Task: estimate the transition-state theory on RPBE with PBEsol's prefactor result for a lone rhodium adatom at a B step on Rh(111) whose edge has tin in every second site (remark: the same calculation in r2SCAN+rVV10 missed its lab check on barriers; the adatom is metastable, as it's lower once it enters or rearranges the surface; the added element's arrangement is assumed; only a scale, as the barrier is under 3 kT).
Answer: on-terrace surface-diffusion hopping rate per path at 400 °C 1.2e+11 s⁻¹

Q: What does transition-state theory on RPBE with r2SCAN+rVV10's prefactor give for a single Cu adatom at an A-type step on Cu(111) with Si in every other edge site (remark: the same calculation in r2SCAN+rVV10 missed its lab check on barriers; the added element's arrangement is assumed)?
A: The on-terrace surface-diffusion hopping rate per path at 25 °C is 8.1e+10 s⁻¹.